According to ωB97M-V//ωB97X-D3(BJ), gaseous mmp⁺ (rearranged, cation of: 1-methoxy-2-methyl-2-propoxyl radical) has a spin multiplicity of the lowest electronic state of 1.
At the binary-encounter-Bethe (BEB) theory on Hartree-Fock orbitals with an ωB97M-V threshold level, gaseous Si(OMe)2(OEt) (name: ethoxodimethoxosilicon) (remark: not checked against measurements) shows a total electron-impact ionization cross section at 8 eV of 0.0718 Å², a total electron-impact ionization cross section at 10 eV of 0.342 Å², a total electron-impact ionization cross section at 12 eV of 0.580 Å², a total electron-impact ionization cross section at 15 eV of 1.72 Å², a total electron-impact ionization cross section at 20 eV of 4.99 Å² and a total electron-impact ionization cross section at 30 eV of 10.7 Å².
At the HSE06 (relaxed in HSE06) level, self-trapped holes (a peroxide at charge +2) in amorphous In-Ga-Zn oxide (In:Ga:Zn = 5:1:6) (on atoms within a few Å of an O site at the top of the valence band, originally bonded to Zn at 1.96 Å, Zn at 1.98 Å, Zn at 2.00 Å, In at 2.15 Å, Fermi level at the conduction band minimum, against the perfect film) (remark: a learned potential made the glass; not checked against measurements, and a related check on crystals missed; one site in one model) shows an E_form, charge state +2 of 2.88 eV.
According to ωB97M-V//r2SCAN+rVV10, HfCl4 adsorbed on an α-cristobalite SiO2(101) slab carrying 4.9 NH2 per nm² (molecularly adsorbed at 0.61 per nm²) (remark: not checked against measurements; the surface is metastable, as it has a lower form) has an electronic adsorption energy ΔE_ads, exothermic negative of -1.85 eV.